Calculations on Ba1 Ca5 Mg3 Sr3 (Cmm2) with SG4 yield an electronic density of states near the Fermi level (within about 0.4 eV) of 1.119 states/eV per atom and an alloy formation enthalpy from the P4/mmm parent compounds Ba2SrMg and Ca2SrMg of 4.472 meV per atom.

With r2SCAN meta-GGA, we obtain for Fr2Cs3NaH6 (Cm) a ΔEf of -0.19 eV/atom.

Calculations on KN3 (potassium azide) (R-3m) with DFT (PBEsol) yield a harmonic mean of the directional hole effective masses of 2.176 mₑ, an isotropic shear modulus μ (Hill approximation) of 4.39 GPa, a Hill-averaged Young's modulus of 12.21 GPa, a C11 of 22.29 GPa and a C12 of 10.65 GPa.

Calculations on Cu1 Pt2 Zn1 (I4/mmm) with r2SCAN meta-GGA yield a room-temperature resistivity of 3.8 μΩ cm.

With DFT (PBEsol), we obtain for ordered Mg0.25Cd0.5Zn0.25S (Pmm2) a static relative permittivity of 8.7.

Calculations on BiSeCl (bismuth selenide chloride) (P3m1) with HSE06+D3 yield a calculated band-gap energy of 2.01 eV.

Calculations on Bi1 O6 Sr2 Ta1 (Fm-3m) with DFT (PBEsol) yield a harmonic mean of the directional hole effective masses of 0.346 mₑ.

Calculations on Ca1 Co1 Fe1 P1 Si1 (Imm2) with DFT (PBEsol) yield an electronic density of states near the Fermi level (within about 0.4 eV) of 0.511 states/eV per atom, a largest normal-mode wavenumber at the simulation cell's Brillouin-zone center of 420.8 cm⁻¹ and an alloy formation enthalpy from the I4mm parent compounds CaCo2SiP and CaFe2SiP of -20.38 meV per atom.

With DFT (PBEsol), we obtain for K1 Nb1 S3 (R-3) a C33 of 25.46 GPa, a C44 of 9.60 GPa, a Poisson's ratio (Hill) of 0.289, a longitudinal sound velocity vl (polycrystalline) of 3.845 km/s, a transverse sound velocity vt of the polycrystalline aggregate of 2.096 km/s and a Debye temperature ΘD from the average sound velocity of 238.5 K.

With MACE-MPA-0 (machine-learned potential), we obtain for Al1 C1 W4 (I422) an atomic volume of 13.6 A^3/atom.

With SG4, we obtain for Hf1 Se12 Sn5 (C2) (remark: doubtful: it relaxed to a cell whose proportions differ from the given one's by over 8%) a ΔEf of -0.40 eV/atom.

Calculations on monoclinic yttrium sesquioxide (C2/m) (+2.25% axial strain along [100] at fixed cross-section) with DD-RSH-CAM yield a calculated band-gap energy of 7.04 eV. Experimentally, unstrained Y2O3 (Ia-3) has a band gap of 5.5 eV.